NiPdPtCu [P4mm, tetragonal] by DFT-r2SCAN => Vzz at the Ni nucleus 4.26 ×10²¹ V/m², asymmetry parameter η of the Ni EFG tensor 0.00, Ni quadrupolar coupling constant CQ (absolute value) 16.7 MHz, highest pure quadrupole resonance frequency of nickel 8.34 MHz, Vzz at the Pd nucleus 2.03 ×10²¹ V/m², asymmetry parameter η of the Pd EFG tensor 0.00